Computed values

Formula & Space group & Method & Remark & Total magnetic moment per atom [μ_B/atom] \\
\hline
ordered Ga0.25Al0.75N & No. 31 & HSE & - & 0.00 \\
Hf3C2O & No. 12 & r²SCAN & - & 0.00 \\
R-niobium pentoxide & - & r²SCAN & - & 0.00 \\
Co3O2(BO3) & No. 55 & r2SCAN+U & - & 0.33 \\
alpha-magnesium bismuthide & No. 164 & r2SCAN+rVV10 & - & 0.00 \\
Ho2ZnSb4 & No. 115 & r2SCAN+rVV10 & 4f moments left out & 0.00 \\
rocksalt praseodymium nitride & - & r²SCAN & 4f moments left out & 0.00 \\
CsGeB3O7 & No. 33 & r²SCAN & - & 0.00 \\
Ti3OsB4 & No. 38 & GGA-PBEsol & - & 0.00 \\
Mg2HgZnS4 & I-42m & HSE & - & 0.00 \\
YMoC2 & No. 62 & GGA-PBEsol & - & 0.00 \\
PtAlO4 & No. 65 & r²SCAN & - & 0.00 \\